Q: What does OFR2 give for AgLa₄S₇ (C2/m) (remark: doubtful: a missing or small moment may come from starting with too little spin, or none)?
A: The density of states within about 0.4 eV of the Fermi level is 0.063 states/eV per atom.

Q: What does DFT-r2SCAN give for Fe₂MgO₃ (Immm)?
A: The density of states within about 0.4 eV of the Fermi level is 0.396 states/eV per atom, the spin polarisation near the Fermi level is -100 % and the largest spin moment on one atom is 3.656 μB.

Q: What does HSE03 give for Ga₅Ir₂ (C2/c)?
A: The density of states within about 0.4 eV of the Fermi level is 0.147 states/eV per atom.

Q: What does DFT-r2SCAN give for As₄Co₄Y₃ (Immm)?
A: The density of states within about 0.4 eV of the Fermi level is 0.644 states/eV per atom.

Task: estimate the DFT-r2SCAN result for CuIrO₄ (I4₁md).
Answer: density of states within about 0.4 eV of the Fermi level 0.556 states/eV per atom, shear modulus (Hill average) 63.03 GPa, Young's modulus (Hill average) 172.4 GPa, elastic constant C11 430.3 GPa, elastic constant C12 59.86 GPa and elastic constant C13 155.0 GPa

Task: estimate the DFT-r2SCAN result for BFe₅Si₂ (I4/mcm).
Answer: density of states within about 0.4 eV of the Fermi level 0.584 states/eV per atom, spin polarisation near the Fermi level -59.49 %, shear modulus (Hill average) 107.9 GPa, Young's modulus (Hill average) 272.6 GPa, elastic constant C11 355.2 GPa and elastic constant C12 150.5 GPa

Task: estimate the DFT-r2SCAN result for ordered Mg₀.₅Cd₀.₅SiAs₂ (Ama2).
Answer: density of states within about 0.4 eV of the Fermi level 0.152 states/eV per atom and energy relative to the I-4 order 114.3 meV/atom

Q: What does DFT-PBEsol give for O₇PbPr₂Sc₂ (I4/mmm) (P = 4 GPa)?
A: The density of states within about 0.4 eV of the Fermi level is 0.983 states/eV per atom, the spin polarisation near the Fermi level is 97.66 % and the largest spin moment on one atom is 1.867 μB.

Q: What does DFT-PBEsol give for W7Co6 (R-3m) (+2.4% biaxial strain in the (10-10) plane)?
A: The density of states within about 0.4 eV of the Fermi level is 0.944 states/eV per atom, the energy relative to the unstrained cell is 22.68 meV/atom and the mean in-plane stress, positive in tension is 11.78 GPa.

Task: estimate the DFT-PBEsol result for AgCu₃O₄ (Fmmm) (remark: doubtful: the average over energy may be far from the value at the Fermi level itself, and can even change the other way).
Answer: density of states within about 0.4 eV of the Fermi level 0.528 states/eV per atom

Task: estimate the DFT-PBEsol result for ordered W₀.₅Mo₀.₅P₁.₂₅As₀.₇₅ (Cm).
Answer: density of states within about 0.4 eV of the Fermi level 0.220 states/eV per atom

Q: What does GAM give for ZrW2MoSe3S5 (Pm) (-0.5% uniaxial strain along [100])?
A: The density of states within about 0.4 eV of the Fermi level is 0.301 states/eV per atom.